Simulation summary

DFT-LDA predicts that hexagonal Ni6CSi2 (P-62m) (remark: doubtful: it includes the strain energy of another functional's geometry) has a ΔHf of -0.36 eV/atom.
r²SCAN predicts that trigonal Ga5Al3Te8 (P3m1) (remark: doubtful: it includes the strain energy of another functional's geometry) has a ΔHf of -0.46 eV/atom.